First-principles data

- Mo(110)-(2×1) with 0.5 ML of O in threefold hollow sites, Si atom (bonded to 4 H) of intact adsorbed SiH4, coverage 0.89 × 10¹⁴ cm⁻²: r²SCAN+rVV10 (remark: at best metastable, as a reacted form is lower) shortest bond length Si-H 1.47 Å, longest bond length Si-H 1.55 Å, height above the adsorbate-free surface's top heavy atom 2.1 Å